| Formula | System | Theory | Remark | Result |
|---|---|---|---|---|
| the gas-phase reaction GeCl3(NHiPr) → GeCl3 + NHiPr | - | ωB97M-V//PBE0-D3(BJ) | not checked against measurements | bond dissociation enthalpy at 298 K 327.1 kJ/mol; Gibbs energy of reaction at 298 K and 1 bar 270 kJ/mol; Gibbs energy of reaction at 500 K and 1 bar 229 kJ/mol; Gibbs energy of reaction at 700 K and 1 bar 188 kJ/mol |
| substitutional Zr on the Ni site at the Σ3 (112)[1-10] symmetric tilt grain boundary of CsCl-type NiAl | substitutional at the most compressed Ni site, one solute per 0.80 nm² | r²SCAN | not checked against measurements | segregation energy from a substitutional site in bulk NiAl (negative if bound) 0.18 eV |